Calculated properties

r²SCAN+rVV10 run on ordered Ba0.5Sr0.5SnS2 in Pc, no. 7 finished: net magnetic moment μ = 0.00 μB/atom
r²SCAN+rVV10 run on NaBiS2 in Fd-3m finished: theoretical density = 5.25 g cm⁻³, E_compound − E_competing phases = -95 meV/atom, cohesive energy = 3.35 eV per atom
DFT-r2SCAN run on In31TcO32 in P4mm finished: V/N = 18.2 Å^3/atom
DFT-HSE06 run on YMgAlGeO6 in C2/c, no. 15 finished: calculated band-gap energy = 5.48 eV
DFT-r2SCAN run on titanium diboride (TiB2) in I41/amd, no. 141, (101) facet finished: work function φ = 3.20 eV; vs experimental value: TiB2 (P6/mmm): work function 3.95 eV (Richardson constant 35 A/cm2/K2, thermionic emission)
HSE06+D3 run on Mg4As2Te in R-3m finished: calculated band-gap energy = 1.39 eV
PET-MAD run on NaCl-type hafnium carbide(100) finished: MLIP molecular adsorption energy of H2O (MLIP-relaxed structures) = -0.66 eV
derived from HSE06, and from the study of self-trapping (r²SCAN+rVV10, with the carrier's self-interaction removed) run on zinc selenate (ZnSeO4) in Pnma, no. 62 finished: calculated band-gap energy reduced by the depth of the small hole polaron level = 2.68 eV
DFT-r2SCAN run on TaFe4Al2(11-20) in R-3m, no. 166 finished: work function φ = 4.66 eV
r²SCAN+rVV10 run on Lu2ZnSe4 in Pnma, no. 62, neutral selenium vacancy, Se-rich chemical potentials finished: E_f = 3.96 eV
DFT-r2SCAN run on palladium(II) selenide (PdSe) in P42/m, no. 84, (120) facet finished: γ_surf = 0.74 J/m²
DFT-r2SCAN run on Ir2FeGa(111) in Fm-3m, no. 225 finished: work function φ = 4.84 eV
r²SCAN+rVV10 run on orthorhombic scandium tungstate finished: self-trapping energy E_ST of a hole = 0.57 eV, hole polaron level depth (ε_pol − E_VBM) = 1.50 eV
DFT-r2SCAN run on Sc2Ti6N7 in Fm-3m, no. 225 finished: net magnetic moment μ = 0.00 μB/atom
r²SCAN+rVV10 run on TlCdF3 in P4/nmm finished: theoretical density = 7.59 g cm⁻³, E_compound − E_competing phases = 21 meV/atom, cohesive energy = 3.50 eV per atom; vs experimental value: TlCdF3 (perovskite (cubic), Pm-3m): density 7.309 g/cm³ (298 K, X-ray)
DFT-r2SCAN run on Mn2FeOs2Ir in P4/mmm, no. 123 finished: V/N = 13.3 Å^3/atom
r²SCAN+rVV10 run on CaYSi2Te6 in P312, no. 149 finished: V/N = 32.6 Å^3/atom
r²SCAN+U run on K3Ni2IO9 in P63/mmc, no. 194 finished: compression modulus = 44 GPa
DFT-r2SCAN run on Sc5O in C2/c, no. 15 finished: V/N = 20.4 Å^3/atom
a learned potential, on slabs that it relaxed and DFT didn't run on RbCu9Sn4 in R-3m, no. 166 finished: mean surface energy γ of the equilibrium morphology (slabs relaxed by ML force field, not by DFT) = 0.70 J/m², relative area of the predominant {hkl} family on the equilibrium crystal shape (ECS), from MLIP-optimized slabs without DFT reoptimization = 42 %, flatness of the Wulff construction from slabs optimized with a machine-learned interatomic potential and not with DFT = 1.73, elongation of the Wulff polyhedron based on surface slabs relaxed by a machine-learned force field instead of DFT = 1, sphericity of the equilibrium crystal shape from slabs relaxed with a machine-learning potential rather than DFT = 0.87
DFT-r2SCAN run on Pd5Pb3(031) in Pmmn, no. 59 (remark: perhaps lowered by a distortion) finished: γ_surf = 0.89 J/m²
DFT-r2SCAN run on AuIn in P63/mmc, no. 194 finished: mean formation energy of a set of vacancies = 0.83 eV
DFT-r2SCAN run on Zr8C7Sb2(0001) in P-3m1, no. 164 finished: work function φ = 4.98 eV
DFT-r2SCAN run on AgTaMoS4 in Cmcm, no. 63 finished: compression modulus = 72 GPa